Calculated properties

[B3LYP-D4/C-PCM] the fourth transition state in the aqueous oxidation of the Cd-Se bond of Cd(OH)(H2O)2-SeH (a cluster model of CdSe) by Br2, 3 further explicit waters, etchant at 1 mol/L, multistep oxidation; at this point: Cd-Br forms: r(Cd–Se_leaving) = 2.734 Å, imaginary frequency magnitude = 33 cm-1, forming Cd–Br bond distance = 3.252 Å, attack angle relative to the bond to the leaving group = 54 deg